Crystal  Symmetry  Theory  Result
Al5Ni2Zr  I4/mmm  DFT (r2SCAN)  N_4d(E_F) of Zr in states/(eV·Zr atom) 0.59; N_3d(E_F) of Ni in states/(eV·Ni atom) 0.39; N_3p(E_F) of Al in states/(eV·Al atom) 0.14
Sc6O5N  C2/m  DFT (r2SCAN)  N_3d(E_F) of Sc in states/(eV·Sc atom) 0.60; N_2p(E_F) of O in states/(eV·O atom) 0.055; N_2p(E_F) of N in states/(eV·N atom) 0.040
Ba2AgAu2  Immm  DFT (r2SCAN)  N_5d(E_F) of Ba in states/(eV·Ba atom) 0.75; N_4d(E_F) of Ag in states/(eV·Ag atom) 0.029; N_5d(E_F) of Au in states/(eV·Au atom) 0.043
Pt2FeV  P4/mmm  DFT (r2SCAN)  N_3d(E_F) of V in states/(eV·V atom) 1.04; N_3d(E_F) of Fe in states/(eV·Fe atom) 0.54; N_5d(E_F) of Pt in states/(eV·Pt atom) 0.23
Rh4Cr  I4/m  DFT (r2SCAN)  N_3d(E_F) of Cr in states/(eV·Cr atom) 0.79; N_4d(E_F) of Rh in states/(eV·Rh atom) 0.87
Th3B2C3  P2/m  DFT (r2SCAN)  N_6d(E_F) of Th in states/(eV·Th atom) 0.26; N_5f(E_F) of Th in states/(eV·Th atom) 0.15; N_2p(E_F) of B in states/(eV·B atom) 0.18; N_2p(E_F) of C in states/(eV·C atom) 0.22
Al9Cr2Ca  P6/mmm  DFT (r2SCAN)  N_3d(E_F) of Ca in states/(eV·Ca atom) 0.25; N_3d(E_F) of Cr in states/(eV·Cr atom) 0.69; N_3p(E_F) of Al in states/(eV·Al atom) 0.17
Ba2AuGe3  Fmmm  DFT (r2SCAN)  N_5d(E_F) of Ba in states/(eV·Ba atom) 0.18; N_5d(E_F) of Au in states/(eV·Au atom) 0.022; N_4s(E_F) of Ge in states/(eV·Ge atom) 0.007; N_4p(E_F) of Ge in states/(eV·Ge atom) 0.13
CsCl-type UAs  -  DFT (r2SCAN)  N_6d(E_F) of U in states/(eV·U atom) 0.063; N_5f(E_F) of U in states/(eV·U atom) 0.35; N_4s(E_F) of As in states/(eV·As atom) 0.00; N_4p(E_F) of As in states/(eV·As atom) 0.019
Pd8Sb2S  C2/m  DFT (r2SCAN)  N_4d(E_F) of Pd in states/(eV·Pd atom) 0.27; N_5s(E_F) of Sb in states/(eV·Sb atom) 0.092; N_5p(E_F) of Sb in states/(eV·Sb atom) 0.36; N_3p(E_F) of S in states/(eV·S atom) 0.35
GaZnPt  P42/mmc  DFT (r2SCAN)  N_5d(E_F) of Pt in states/(eV·Pt atom) 0.22; N_3d(E_F) of Zn in states/(eV·Zn atom) 0.011; N_4s(E_F) of Ga in states/(eV·Ga atom) 0.073; N_4p(E_F) of Ga in states/(eV·Ga atom) 0.49
PaY3Rb4Se8  R-3m  r2SCAN+rVV10  N_4d(E_F) of Y in states/(eV·Y atom) 0.73; N_6d(E_F) of Pa in states/(eV·Pa atom) 0.84; N_5f(E_F) of Pa in states/(eV·Pa atom) 2.42; N_4p(E_F) of Se in states/(eV·Se atom) 0.046
Ag8Sr3  Immm  DFT (r2SCAN)  N_4d(E_F) of Sr in states/(eV·Sr atom) 0.49; N_4d(E_F) of Ag in states/(eV·Ag atom) 0.030
Zn3Au2Pd4  C2/m  DFT (r2SCAN)  N_4d(E_F) of Pd in states/(eV·Pd atom) 0.24; N_5d(E_F) of Au in states/(eV·Au atom) 0.082; N_3d(E_F) of Zn in states/(eV·Zn atom) 0.008
α-NiAs2  -  DFT (r2SCAN)  N_3d(E_F) of Ni in states/(eV·Ni atom) 0.15; N_4s(E_F) of As in states/(eV·As atom) 0.022; N_4p(E_F) of As in states/(eV·As atom) 0.11
La3CuAg  Cmcm  DFT (r2SCAN)  N_5d(E_F) of La in states/(eV·La atom) 1.05; N_4f(E_F) of La in states/(eV·La atom) 0.11; N_3d(E_F) of Cu in states/(eV·Cu atom) 0.11; N_4d(E_F) of Ag in states/(eV·Ag atom) 0.071
AuGe2Te2  C2/c  r2SCAN+rVV10  N_5d(E_F) of Au in states/(eV·Au atom) 0.12; N_4s(E_F) of Ge in states/(eV·Ge atom) 0.095; N_4p(E_F) of Ge in states/(eV·Ge atom) 0.17; N_5s(E_F) of Te in states/(eV·Te atom) 0.013; N_5p(E_F) of Te in states/(eV·Te atom) 0.38
Ru5Cr2  C2/c  DFT (r2SCAN)  N_3d(E_F) of Cr in states/(eV·Cr atom) 1.00; N_4d(E_F) of Ru in states/(eV·Ru atom) 0.78
In6PtLa  P4/mmm  DFT (r2SCAN)  N_5d(E_F) of La in states/(eV·La atom) 0.38; N_4f(E_F) of La in states/(eV·La atom) 0.21; N_5d(E_F) of Pt in states/(eV·Pt atom) 0.090; N_5s(E_F) of In in states/(eV·In atom) 0.056; N_5p(E_F) of In in states/(eV·In atom) 0.20
Pt5NiTi6  C2/m  DFT (r2SCAN)  N_3d(E_F) of Ti in states/(eV·Ti atom) 0.86; N_3d(E_F) of Ni in states/(eV·Ni atom) 0.56; N_5d(E_F) of Pt in states/(eV·Pt atom) 0.22
AlZnIr2Co2Hf2  P-4m2  DFT (r2SCAN)  N_5d(E_F) of Hf in states/(eV·Hf atom) 0.30; N_3d(E_F) of Co in states/(eV·Co atom) 0.23; N_5d(E_F) of Ir in states/(eV·Ir atom) 0.18; N_3d(E_F) of Zn in states/(eV·Zn atom) 0.010; N_3p(E_F) of Al in states/(eV·Al atom) 0.17
PdHf2Sb  P21/m  DFT (r2SCAN)  N_5d(E_F) of Hf in states/(eV·Hf atom) 0.84; N_4d(E_F) of Pd in states/(eV·Pd atom) 0.23; N_5s(E_F) of Sb in states/(eV·Sb atom) 0.011; N_5p(E_F) of Sb in states/(eV·Sb atom) 0.089
FeNi4Zn  C2/m  DFT (r2SCAN)  N_3d(E_F) of Fe in states/(eV·Fe atom) 0.58; N_3d(E_F) of Ni in states/(eV·Ni atom) 0.99; N_3d(E_F) of Zn in states/(eV·Zn atom) 0.022
Ag2SbCl8  C2/m  r2SCAN+rVV10  N_4d(E_F) of Ag in states/(eV·Ag atom) 0.22; N_5s(E_F) of Sb in states/(eV·Sb atom) 0.032; N_5p(E_F) of Sb in states/(eV·Sb atom) 0.008; N_3p(E_F) of Cl in states/(eV·Cl atom) 0.14